HfTiWMoSi₄ in Pm (superlattice, 2/2 stacking) was studied in GGA-PBE, where its E<sub>form</sub> equals -0.3 eV atom⁻¹.